Computed values

At the LDA level, RaIrAl4 in Pmma (compare: mixture) shows a V_0 (LDA) of 21.34 Å³ per atom and an E_f (LDA) of -0.484 eV/atom.